DFT results

BaGa in P63/mmc, neutral Ga vacancy, 24-atom cell by HSEsol (remark: doubtful) → density of states within about 0.4 eV of the Fermi level 0.665 states/eV per atom
GeBiTe3 in P21/m, no. 11, Si(Bi), 12.5% Si-doped by r²SCAN-L → density of states within about 0.4 eV of the Fermi level 0.504 states/eV per atom
Y4Al3Zn3 in Amm2, no. 38 by r²SCAN+SOC → density of states within about 0.4 eV of the Fermi level 0.634 states/eV per atom
LaYIn6 in P4/mmm, K substituting for La, 1 in 4 by HSE06 hybrid DFT → density of states within about 0.4 eV of the Fermi level 0.406 states/eV per atom
In3GaN2As2 in Amm2 by DFT (PBEsol) → density of states within about 0.4 eV of the Fermi level 0.185 states/eV per atom
In2BiSe4 in Imma, As substituting for Se (next to 1 Bi and 3 In), 1 in 16 by WC → density of states within about 0.4 eV of the Fermi level 0.213 states/eV per atom
Hf3FePt12 in P4/mmm, no. 123, V(Pt)⁰ (site 5 of 5), 32-atom supercell by r2SCAN meta-GGA → density of states within about 0.4 eV of the Fermi level 0.371 states/eV per atom, spin polarisation near the Fermi level -16.75 %, net spin moment of the cell 9.732 μB, largest spin moment on one atom 3.693 μB
Ba6Os2N6O in R-3, no. 148, V(Os)⁰, 30-atom supercell by r2SCAN meta-GGA (remark: doubtful) → density of states within about 0.4 eV of the Fermi level 0.405 states/eV per atom, spin polarisation near the Fermi level 64.53 %, net spin moment of the cell 2 μB
Cu2In in Fd-3m, Cd substituting for In, 1 in 8 by HSE06 hybrid DFT (remark: doubtful) → density of states within about 0.4 eV of the Fermi level 0.299 states/eV per atom
VPdTe4, Fe(V) in a sheet, 1 in every 6 substituted by HSE06 hybrid DFT → density of states within about 0.4 eV of the Fermi level 0.270 states/eV per atom, spin polarisation near the Fermi level 1.64 %, largest spin moment on one atom 1.627 μB
BaIr8P4 in P-1, Te substituting for P, 1 in 8 by HSE06 hybrid DFT → density of states within about 0.4 eV of the Fermi level 0.289 states/eV per atom
Ta2NbGa2 in P4/mbm, no. 127 by DFT-LDA → density of states within about 0.4 eV of the Fermi level 0.381 states/eV per atom
MgTi3C in Pm-3m, no. 221, Sn(Mg), 1 in every 8 substituted by SG4 → density of states within about 0.4 eV of the Fermi level 0.649 states/eV per atom
PtPd5Cu6 in C2/m, Ag substituting for Cu (next to 6 Pd and 2 Pt), 1 in 18 by HISS → density of states within about 0.4 eV of the Fermi level 0.333 states/eV per atom
Rh3Sn4 in R-3m, no. 166 by HSE12s → density of states within about 0.4 eV of the Fermi level 0.349 states/eV per atom
Zr5Pb3Sb in P63/mcm, no. 193 by HISS → density of states within about 0.4 eV of the Fermi level 0.359 states/eV per atom
MoW4Al in C2/m, no. 12 by optB88-vdW → density of states within about 0.4 eV of the Fermi level 0.584 states/eV per atom
L10 AuCu in P4/mmm, no. 123 by DFT (PBEsol) → density of states within about 0.4 eV of the Fermi level 0.280 states/eV per atom
TiPd2 in I4/mmm, no. 139, Au(Ti), 11.1% Au-doped by DFT-LDA → density of states within about 0.4 eV of the Fermi level 0.617 states/eV per atom
PtIn2 in Fm-3m, As substituting for Pt, 1 in 8 by DFT-LDA → density of states within about 0.4 eV of the Fermi level 0.348 states/eV per atom
orthorhombic Cu2GeSe3 by OFR2 → density of states within about 0.4 eV of the Fermi level 0.199 states/eV per atom
Ba3Zr2TaO9 in P-3m1, no. 164, N(O) (next to 2 Zr), 1 in every 18 substituted by r²SCAN+rVV10 → density of states within about 0.4 eV of the Fermi level 0.148 states/eV per atom
Al5Se8 in F-43m, no. 216 by r2SCAN meta-GGA → density of states within about 0.4 eV of the Fermi level 0.440 states/eV per atom
Hf6FeGe2 in P31m, no. 157 by DFT (PBEsol) → density of states within about 0.4 eV of the Fermi level 0.951 states/eV per atom